Calculated properties

The (110) face of NaCl-type PuBi (13.4 Å film) was studied in DFT-LDA (remark: not the ground state), where its density of states within about 0.2 eV of the Fermi level equals 5.647 states/eV per atom, its spin polarisation near the Fermi level equals 94.48 % and its largest spin moment on one atom equals 5.296 μB.
The (100) surface of MgZn4Se5 (space group I-4) (18.0 Å film) was studied in DFT-LDA, where its ionization potential equals 5.75 eV.
The (100) surface of B2NP (space group Pmn21) (12.9 Å film) was studied in r2SCAN+D3(BJ)-ATM, where its ionization potential equals 5.17 eV.
Within r²SCAN, Hf substituting for Zr (next to 2 N and 2 O) in Zr8N3O2 (space group C2/m) (1 in 16) is found to have a substitution energy of 0.16 eV.
The (11-20) surface of CdSn2As2 (space group R-3m) (8.1 Å film) was studied in r²SCAN, where its mean distance to the nearest neighbour equals 2.694 Å, its distance between the film's outermost nuclei equals 6.235 Å and its shortest distance between two atoms equals 2.638 Å.
The (001) face of monoclinic Ag3Sn4 (space group C2/m) (5.5 Å film) was studied in DFT-LDA, where its work function equals 4.48 eV.
cubic Rb2AgRhCl6 (space group Fm-3m) was studied in r²SCAN, where its lattice constant a equals 10.04 Å, its density equals 3.902 g/cm³, its mean distance to the nearest neighbour equals 2.634 Å and its shortest distance between two atoms equals 2.368 Å.
monoclinic Sc5In3C4S4 (space group Cm) was studied in PET-OMat-S (machine-learned potential), where its energy of formation equals -0.67 eV per atom.
Sn incorporated on the Ti sublattice (Sn_Ti) in tetragonal TiPd2 (space group I4/mmm) (1 in 9) was studied in HSE, where its substitution energy equals 0.30 eV.
PbHgZn2Te4 (space group Pmm2) was studied in DFT-LDA, where its theoretical widest gap near the Fermi level equals 0.489 eV and its theoretical gap between filled and empty levels equals 0.489 eV.
The (100) face of tetragonal CrSnO4 (space group I-4m2) (7.6 Å film) was studied in GGA-PBEsol, where its electron affinity equals 5.24 eV.
K incorporated on the Cs sublattice (K_Cs) in trigonal Cs2MoF6 (space group P-3m1) (1 in 6) was studied in revPBE0, where its net spin moment of the cell equals 6 μB and its largest spin moment on one atom equals 1.274 μB.
Within HSE, a (110)-oriented slab of Fe2Ge (about 11 Å thick, with Ru for the outermost Fe) (remark: doubtful) is found to have a work function of 4.52 eV.
The (110) face of cubic ordered Ba0.5Sr0.5 (space group Fd-3m) (10.1 Å film) was studied in r²SCAN, where its work function equals 2.45 eV.
Within mBJ, tetragonal Ga2Se3 (space group I41md) is found to have a theoretical band gap of 2.86 eV. When Ga2Se3 (β, Cc) is measured, the band gap is 1.98 eV (300 K, indirect, optical absorption).
Within SevenNet-0 (machine-learned potential), rhombohedral BaSbO3 (space group R-3) is found to have a bulk modulus of 128 GPa.
Within PET-OMat-S (machine-learned potential), VWGe4 (space group P4/mmm) is found to have an energy of formation of -0.03 eV per atom.
Within r2SCAN+SOC, a neutral Al antisite on the Hf site (Al_Hf) in orthorhombic Hf2Ti2Al3 (space group Cmmm) (28-atom cell) is found to have a density of states within about 0.4 eV of the Fermi level of 0.595 states/eV per atom.
Within rVV10, Bi incorporated on the Se sublattice (Bi_Se) in orthorhombic AgSe2NbO7 (space group Cmcm) (1 in 8) is found to have a net spin moment of the cell of 1 μB and a largest spin moment on one atom of 0.225 μB.
rhombohedral Sn2LaBi3Pb2O12 (space group R3) was studied in GGA-PBEsol (remark: doubtful: the cell and its end members may not have kept one structure), where its energy of mixing from SnBi2PbO6 and SnLa2PbO6 in the R3 structure equals -12.25 meV/atom.
A (0001)-oriented slab of Pt2Cu (about 13 Å thick, with Pd for the outermost Pt) was studied in MS0, where its theoretical band gap equals 0.00 eV.
Within r2SCAN+SOC, Hf incorporated on the La sublattice (Hf_La) (site 3 of 5) in tetragonal ordered La3In0.75Ga0.25 (space group P4/mmm) (1 in 24) is found to have a density of states within about 0.4 eV of the Fermi level of 1.105 states/eV per atom.
Y4AsTe3 (space group I4/mmm) was studied in PET-OMat-S (machine-learned potential), where its shear modulus (Hill average) equals 26.79 GPa, its Young's modulus (Hill average) equals 70.17 GPa, its elastic constant C11 equals 156.5 GPa, its elastic constant C12 equals 17.53 GPa, its elastic constant C13 equals 20.47 GPa and its elastic constant C33 equals 125.0 GPa.
Ba substituting for Sr in SrCu2O3 (space group Pmmn) (1 in 8) was studied in r²SCAN, where its lattice constant a equals 3.935 Å, its lattice constant b equals 11.49 Å, its lattice constant c equals 3.561 Å, its mean distance from the doped site to its 8 nearest neighbours equals 2.738 Å and its change in volume per atom equals 1.675 %.
tetragonal HfCuGeSi (space group P4/nmm) was studied in HSE, where its theoretical band gap equals 0.00 eV.
Within MACE-MPA-0 (machine-learned potential), Ag incorporated on the Mg sublattice (Ag_Mg) in tetragonal SrMg2PtGe (space group I4mm) (1 in 10) is found to have a substitution energy of 0.56 eV.
A two-dimensional (2D) nanosheet of tetragonal Ni5GaSe2 (space group I4/mmm) (1 layer) was studied in HISS (remark: doubtful), where its work function equals 5.26 eV.
Within optB88-vdW, Li incorporated on the Pd sublattice (Li_Pd) in rhombohedral BaPdAg2Ga4 (space group R-3m) (1 in 4) is found to have a density of states within about 0.4 eV of the Fermi level of 0.394 states/eV per atom.
The (010) face of monoclinic ordered Hf0.5Ti0.5MoN2 (space group C2/m) (7.2 Å film) was studied in GGA-PBEsol, where its surface energy equals 2.60 J/m².
The (100) face of monoclinic Nb2Te3 (space group C2/m) (12.4 Å film) was studied in GGA-PBEsol, where its density of states within about 0.2 eV of the Fermi level equals 0.498 states/eV per atom.
The (100) face of tetragonal SrRuRhP2 (space group I-4m2) (3.9 Å film) was studied in GGA-PBEsol, where its work function equals 4.54 eV.
Within SG4, FrICl2 (space group R-3m) is found to have a lowest optical phonon at the zone centre (negative if imaginary) of 34.76 cm⁻¹, a mean electronic relative permittivity of 3.455, a long-wavelength refractive index (mean over directions) of 1.859 and a birefringence (extraordinary less ordinary index) of 0.447.